formula	case	method	remark	Ga 1s BE shift (initial state only) vs. mean Ga BE of the defect-free film [eV]	Ga 1s binding energy shift in the initial-state approximation, relative to the same atom without the defect [eV]
amorphous InGaO_x (In/Ga = 1/5)	Ga atom (neighbours O at 1.81, 1.82, 1.82 and 1.90 Å; nearest metal Ga at 2.67 Å; 2.28 Å from the defect) at interstitial H (charge +1; as a hydroxyl; nearest metals Ga at 2.3 Å, In at 2.6 Å, Ga at 2.7 Å, In at 2.9 Å and In at 2.9 Å)	DFT-r2SCAN	not checked against measurements; a learned potential made the glass; without the cell's charged background, about 0.2 eV higher per unit of positive charge; with the core hole its sign may differ	0.28	0.52